Simulation summary

With PET-OMat-S (machine-learned potential), we obtain for Ni7Cu2 [P-31m] (at 4 gigapascals) a volume per atom of 10.7 Å³/atom.
With r2SCAN meta-GGA, we obtain for PbGe3C2 [P3m1] a volume per atom of 17.9 Å³/atom.